Simulation summary

| crystal | symmetry | case | method | remark | result |
|---|---|---|---|---|---|
| titanium disilicide (TiSi₂) | Fddd, orthorhombic | K dopant on a Si site, rich limits set by the pure elements or spontaneous vacancies, ignoring other compounds | PBEsol on r²SCAN geometries | not checked against measurements | defect formation energy of dissolved K, Ti-rich chemical potentials, bulk K reference 4.69 eV; defect formation energy of dissolved K, Si-rich chemical potentials, bulk K reference 5.69 eV |
| HfZrO4 | Pc | F on O's site next to Ti on Hf's site, polar orthorhombic phase, Hf and Zr in alternate (001) planes, charge +2, spin 1/2, on the O site with 1 Hf and 2 Zr at a mean 2.11 Å, about C1 symmetry, nucleus: Zr with 7 O at 2.02 to 2.36 Å, 2.36 Å from the atom with the most spin | DD-PBE0 on HSE06 geometries | hardly checked against measurements for such a metal; the isotropic part lacks core polarization | b(⁹¹Zr) (axial hf coupling, A∥ = a + 2b) -0.65 MHz |
| O vacancy decorated with 2 F atoms in the interfacial region of orthorhombic Hf₀.₅Zr₀.₅O₂(100) on amorphous SiO₂ | - | 1.9 Å into the amorphous SiO2 from interface 1 | HISS | one site in one model; not checked against measurements | defect passivation reaction energy, F₂ molecule chemical-potential reference, exothermic negative, E_F at midgap of orthorhombic Hf₀.₅Zr₀.₅O₂ -8.00 eV; passivation reaction energy (negative if exothermic) from 2 HF, releasing H2 (Fermi level at mid-gap of orthorhombic Hf0.5Zr0.5O2) -1.92 eV |
| reaction Hf(CH3O)(MeCp)2(NH2)* → Hf(CH3OH)(MeCp)2(NH)* on Hf/N-terminated HfN(100) | - | - | r²SCAN+rVV10//rev-vdW-DF2 | this method puts whole depositions too far uphill; a pose with a barely broken bond is lower | reaction energy with each species adsorbed separately 1.97 eV |
| amorphous indium gallium zinc oxide with an atomic ratio of In:Ga:Zn = 5:1:3 | - | In atom (bonded to 5 O; 3.83 Å from the defect) at interstitial H (charge -1; as a hydroxyl; nearest metals Zn at 2.6 Å, In at 2.6 Å, Ga at 2.6 Å, Zn at 2.6 Å and Ga at 2.7 Å) | HSE06 on r²SCAN geometries | such values missed their lab check, which had only other elements; a learned potential made the glass; it may ionize in a larger cell; metals trap two of the electrons, and in HSE06 such forms are almost never as stable as charge +1; includes a lasting rearrangement of the glass | C_Q(¹¹⁵In) 271 MHz |
| SiO₂(101)-supported Ni_5 (α-cristobalite phase, 2.4 –OSiMe3 and 2.4 –OH per nm² of surface) | - | lowest form found, unreacted with the surface | GGA-PBEsol | the same calculation in r2SCAN+rVV10 missed its lab check; may include a change of the surface itself; an atom lies within the surface; rests on an intact structure that is metastable against reacting with the surface | energy per atom relative to the bulk metal 2.27 eV; E_bind per atom, free-atom reference (positive = stable) 3.19 eV; splitting energy into 3-atom + 2-atom adsorbed clusters 2.73 eV |
| vitreous GeSe₂ | - | reaction Ge-Se + NH3 → Ge-NH2 + H-Se of one molecule with one Ge-Se bond, at one 2.4 Å bond picked for a low product, with the attacked Ge bonded to 4 Se, and the leaving Se to 1 Se and 1 Ge at an angle of 108° to the bond | transition-state theory on r²SCAN+rVV10 | not checked against measurements; a learned potential made the glass; the highest of 2 saddles; a higher saddle may lie on the way; no tunnelling or back reaction | log10 of the pre-exponential factor in s⁻¹ at 25 °C, including the zero-point contribution 12.7; base-10 logarithm of the unimolecular rate constant in s⁻¹ for reaction of the pre-reactive complex at 400 °C 10.8; base-10 logarithm of the per-bond reaction rate in s⁻¹ under equilibrium with the gas phase (p = 1 bar, T = 400 °C) 0.2; log10 of the pre-exponential factor in s⁻¹ at 400 °C, including the zero-point contribution 12.6; base-10 logarithm of the unimolecular rate constant in s⁻¹ for reaction of the pre-reactive complex at 900 °C 11.5; base-10 logarithm of the per-bond reaction rate in s⁻¹ under equilibrium with the gas phase (p = 1 bar, T = 900 °C) 2.3 |
| gaseous AlCl2(StBu) | - | name: (tert-butanethiolato)dichloroaluminium | binary-encounter-Bethe (BEB) theory on G0W0 levels//ωB97X-D3(BJ) | this method missed its lab check | maximum total electron ionization cross section σ_max 24.7 Å² |